Q: What does SevenNet-l3i5 (machine-learned potential) give for the neutral V_Ti defect in ordered Zr0.5Ti0.5N [P4/mmm] (32-atom cell, from the pure elements)?
A: The E_form is 2.82 eV.